Computed values

| crystal | space group | method | result |
|---|---|---|---|
| La2TiCoO6 | Fm-3m, #225 | r2SCAN meta-GGA | formation energy -3.14 eV per atom |
| tantalum monosulfide | P-6m2, #187 | MACE-MPA-0 (machine-learned potential) | formation energy -0.76 eV per atom |
| pyrite-type magnesium ditelluride | - | WC | hole mass (harmonic mean over directions) 0.601 m_e |
| CdSc2S4 | I-4, #82 | WC | shear modulus (Hill average) 8.89 GPa; Young's modulus (Hill average) 23.88 GPa; elastic constant C11 29.79 GPa; elastic constant C12 22.28 GPa; elastic constant C13 22.31 GPa |